Calculated properties

## aqueous cleavage of the Si-H bond of SiH2(NH2)-H (a cluster model of hydrogen-rich nitride or polysilazane) by F⁻, 3 further explicit waters, etchant at 1 mol/L, associative path
r2SCAN-D4/SMD//B3LYP-D4 results
remark: this method missed its lab check; the change with temperature is unreliable
log10 of the reaction rate per bond in 1/s from the Eyring equation at 80 °C with 1 M etchant: 3.1

## wet-etch step in which HF cleaves the Si-O bond of Si(C$_6$H$_5$)(OH)$_2$-OSiH$_3$, a cluster representing a low-κ film or a silane monolayer, in aqueous solution, 3 further explicit waters, etchant at 1 mol/L, associative path
ωB97M-V/C-PCM//B3LYP-D4 results
remark: this method missed its lab check; the change with temperature is unreliable
log10 of the reaction rate per bond in 1/s from the Eyring equation at 80 °C with 1 M etchant: 2.0

## HF$_2$⁻-mediated Si–N bond scission in the SiCN model cluster SiF$_3$-N(CH$_3$)$_2$ in water, 3 further explicit waters, etchant at 1 mol/L, associative path
LC-ωPBE-D3(BJ)/SMD//B3LYP-D4 results
remark: this method missed its lab check; the change with temperature is unreliable; ωB97M-V's Si-N barriers are far below those from measured etch rates
log10 of the reaction rate per bond in 1/s from the Eyring equation at 80 °C with 1 M etchant: 3.6

## Si-H bond oxidation of an edge Si(OH)-H on an H-terminated ten-silicon cage cluster representing Si(100), by aqueous H$_2$O$_2$ with HCl, 3 further explicit waters, etchant at 1 mol/L, its parts already together, multistep oxidation
r2SCAN-D4/SMD//B3LYP-D4 results
remark: this method missed its lab check; the change with temperature is unreliable
log10 of the Eyring rate constant per bond (s⁻¹) at 80 °C and 1 M preassociated etchant: -0.3

## aqueous reaction of water with the Y$_2$O$_3$ model cluster Y(OH)F(H$_2$O)-OY(OH)$_2$(H$_2$O) that breaks the Y–O bond, 3 further explicit waters, in pure water, hydrolysis
r2SCAN-D4/SMD//B3LYP-D4 results
remark: this method missed its lab check; the change with temperature is unreliable; the metal has fewer neighbors than in many solids, so may react far more easily than its film; the metal may hold too few waters; ωB97M-V's barriers on metals are below measured ones; forms with a further bridge, which can be much lower, were left out
log₁₀(k$_{TST}$/s⁻¹) per bond (pure H₂O, 80 °C): 8.4
log₁₀(k$_{TST}$/s⁻¹) per bond (pure H₂O, 160 °C): 9.0

## the aqueous oxidation of the Si-Si bond of Si(SiH3)2F-SiH3 (a cluster model of silicon) by H2O2 with HCl, 3 further explicit waters, etchant at 1 mol/L, its parts already together, one-step oxidation
LC-ωPBE-D3(BJ)/SMD//B3LYP-D4 results
remark: this method missed its lab check; the change with temperature is unreliable
log10 of the Eyring rate constant per bond (s⁻¹) at 80 °C and 1 M preassociated etchant: -6.7

## the aqueous oxidation of the Si-Si bond of SiH2(SiH3)-SiH3 (a cluster model of silicon) by HO2⁻, 4 further explicit waters, etchant at 1 mol/L, multistep oxidation
PBE0-D3(BJ)/SMD//B3LYP-D4 results
remark: this method missed its lab check; the change with temperature is unreliable
log10 of the reaction rate per bond in 1/s from the Eyring equation at 80 °C with 1 M etchant: 4.1

## aqueous PAA + HF oxidation of the Si–Ge bond of Si(OH)$_3$–GeH$_3$, a SiGe cluster model, 3 further explicit waters, etchant at 1 mol/L, its parts already together, multistep oxidation
ωB97M-V/C-PCM//B3LYP-D4 results
remark: this method missed its lab check; the change with temperature is unreliable; ωB97M-V's barriers for Ge and SiGe are far above those from measured etch rates
log10 of the Eyring rate constant per bond (s⁻¹) at 80 °C and 1 M preassociated etchant: -2.0

## In-N bond cleavage of In(NH$_2$)$_2$(NH$_3$)-NHIn(NH$_2$)$_2$(NH$_3$) by aqueous H$_2$O$_2$ on a path conserving the O-O bond of H$_2$O$_2$, with In(NH$_2$)$_2$(NH$_3$)-NHIn(NH$_2$)$_2$(NH$_3$) a cluster model of InN, 3 further explicit waters, etchant at 1 mol/L, a path on which the metal first binds the new group
r2SCAN-D4/SMD//B3LYP-D4 results
remark: this method missed its lab check; the change with temperature is unreliable; the metal has fewer neighbors than in many solids, so may react far more easily than its film; the metal may hold too few waters; ωB97M-V's barriers on metals are below measured ones; forms with a further bridge, which can be much lower, were left out
log10 of the reaction rate per bond in 1/s from the Eyring equation at 80 °C with 1 M etchant: 6.1

## breaking of the Si-C bond by H2O attack on Si(OH)$_3$-CH$_3$ (a molecular model of low-k organosilicate) in aqueous media, no further explicit waters, etchant at 1 mol/L, direct path with no adduct
DLPNO-CCSD(T)/CBS//B3LYP-D4 plus ωB97M-V/SMD solvation results
remark: this method missed its lab check; the change with temperature is unreliable
log₁₀(k$_{TST}$/s⁻¹) per bond (pure H₂O, 80 °C): -20.6
log₁₀(k$_{TST}$/s⁻¹) per bond (pure H₂O, 160 °C): -15.4

## OH⁻-mediated Si–Ge bond scission in the SiGe model cluster Si(GeH$_3$)(OH)F-GeH$_3$ in water, 3 further explicit waters, etchant at 1 mol/L, associative path
LC-ωPBE-D3(BJ)/SMD//B3LYP-D4 results
remark: this method missed its lab check; the change with temperature is unreliable; ωB97M-V's barriers for Ge and SiGe are far above those from measured etch rates
log10 of the reaction rate per bond in 1/s from the Eyring equation at 80 °C with 1 M etchant: 6.5

## oxidation of the Ge–Si bond in the SiGe cluster model Ge(SiH$_3$)$_2$(OH)-SiH$_3$ by H$_2$SO$_5$ in aqueous solution, 3 further explicit waters, etchant at 1 mol/L, its parts already together, one-step oxidation
r2SCAN-D4/SMD//B3LYP-D4 results
remark: this method missed its lab check; the change with temperature is unreliable; ωB97M-V's barriers for Ge and SiGe are far above those from measured etch rates
log10 of the Eyring rate constant per bond (s⁻¹) at 80 °C and 1 M preassociated etchant: 4.1
log10 of the Eyring rate constant per bond (s⁻¹) at 130 °C and 1 M preassociated etchant: 4.0